Computed values

compound; space group; system; functional; remark; result
NaLiTe; No. 62; -; rSCAN; doubtful: it includes the strain energy of another functional's geometry; ΔHf -1.17 eV per atom
La3CuSiS7; No. 173; Cl(S) center (site 3 of 3), substituted fraction x = 1/28; SevenNet-l3i5 (machine-learned potential); -; substitution energy E_sub -0.32 eV
YNbO4 (yttrium orthoniobate); No. 13; O(i) (q = 0) center, supercell size: 24 atoms, reference: pure elements; r2SCAN+rVV10; -; E_f 1.29 eV
In2Se (diindium selenide); No. 194; (0001) surface, 11.3-Å-thick slab; PET-OMat-S (machine-learned potential); -; surface energy 0.17 J/m^2
γ2-Mn5Al8; R3m; Mo substituting for Al (next to 8 Al and 3 Mn), 1 in 16; HSE06; -; substitution energy E_sub -0.70 eV
Mg6ZnIn2; No. 189; In(Mg) (q = 0) center (13-fold site), supercell size: 27 atoms, reference: pure elements; vdW-DF2; doubtful: it includes the strain energy of another functional's geometry; E_f 0.63 eV
EuHg; No. 221; (110) surface, 10.7-Å-thick slab; r²SCAN; doubtful; D(E) averaged from about 0.2 eV below to about 0.2 eV above EF 1.029 states/eV per atom
Sr2Cu; -; thin (110)-oriented layer, ~8 Å thick, outermost Cu replaced by Au; r²SCAN; -; D(E) averaged from about 0.2 eV below to about 0.2 eV above EF 0.997 states/eV per atom
AlN; Fm-3m; Pd substituting for Al, 1 in 27; r2SCAN+rVV10; -; "total spin magnetic moment of the cell 1 μB; largest on-site spin moment 0.573 μB"
HfZr3CN3; No. 221; -; vdW-DF-C09; -; D(E) averaged from about 0.4 eV below to about 0.4 eV above EF 0.305 states/eV per atom
Co3Cu; -; thin (11-20)-oriented layer, roughly 7 Å in thickness, a {110} face of the cubic parent, outermost copper substituted with silver; r²SCAN; -; magnetic moment per atom 1.39 μ_B/atom
KPF6 (potassium hexafluorophosphate); No. 148; (11-20) surface, 11.0-Å-thick slab; vdW-DF-cx; -; IP 8.92 eV
PbMn2Br6; No. 12; -; PBEsol+DMFT; -; calculated band-gap energy 3.17 eV
Ba2Y2Ge2O; No. 139; S(O) center, substituted fraction x = 1/5; r²SCAN; -; "unit cell dimension a 4.780 Å; c-axis length 17.46 Å; doped-site bond distance d_avg, averaged over the 4 nearest neighbours 2.576 Å; change in cell volume per atom 3.241 %"
InAlS2; No. 140; (100) surface, 7.8-Å-thick slab; LDA; -; D(E) averaged from about 0.2 eV below to about 0.2 eV above EF 0.091 states/eV per atom
Zn6Se5Te; P31m; neutral Zn vacancy (site 2 of 3), 36-atom cell, from the pure elements; LDA; doubtful: it includes the strain energy of another functional's geometry; E_f 3.22 eV
RhCo2; No. 129; (101) surface, 10.0-Å-thick slab; HSE06; -; calculated band-gap energy 0.00 eV
Ti2TaFe; No. 123; (110) surface, 6.3-Å-thick slab; PET-OMat-S (machine-learned potential); -; surface energy 2.01 J/m^2
Cs3Rb2I5; No. 12; (100) surface, 15.3-Å-thick slab; mBEEF; -; electron affinity (EA) 1.81 eV
In2TeSe; No. 186; freestanding sheet, N = 2 layers; r2SCAN+D3(BJ); -; direction-averaged hole mass mh (harmonic mean) 2.394 m0
Ir21AlCd2; Immm; -; r2SCAN+SOC; -; D(E) averaged from about 0.4 eV below to about 0.4 eV above EF 0.834 states/eV per atom
Mg5CdSSe5; P31m; -; r²SCAN; -; ΔHf -1.38 eV per atom
TaV3Pt4; No. 42; -; HSEsol; -; calculated band-gap energy 0.00 eV
ScNi2Sb; No. 194; (10-10) surface, 3.6-Å-thick slab; r2SCAN+rVV10; -; work function Φ 3.44 eV
BaSr3Ir2O8; No. 38; -; LDA; -; D(E) averaged from about 0.4 eV below to about 0.4 eV above EF 0.466 states/eV per atom
B2 PdIn; -; Ca(In) center, substituted fraction x = 1/16; AM05; doubtful: it includes the strain energy of another functional's geometry; substitution energy E_sub -0.47 eV
LiCu3MnS4; No. 215; V(Li) (q = 0) center, supercell size: 36 atoms, reference: pure elements; PBEsol; -; E_f 1.74 eV
RuNi4Si10; No. 12; Pt(Ni) center (site 2 of 2), substituted fraction x = 1/12; r2SCAN-L; -; D(E) averaged from about 0.4 eV below to about 0.4 eV above EF 0.258 states/eV per atom
Pt2CuZn; R-3m; (11-20) surface, 8.3 Å film; optB88-vdW; -; work function Φ 5.00 eV
In3Ga3AsP5; No. 6; -; r2SCANh; -; energy of mixing ΔE_mix (reference states: InGaP2 and InGaAs2, both in space group Cmmm) 1.802 meV/atom
Ba4SnP; No. 123; P(Sn) (q = 0) center, cell size N_atoms = 24; PBEsol; -; D(E) averaged from about 0.4 eV below to about 0.4 eV above EF 0.649 states/eV per atom
L21 TiCo2Al; -; Zr(Ti) center, substituted fraction x = 1/8; LDA; -; "D(E) averaged from about 0.4 eV below to about 0.4 eV above EF 0.737 states/eV per atom; spin polarization near EF 14.83 %; total spin magnetic moment of the cell 5.196 μB; largest on-site spin moment 0.358 μB"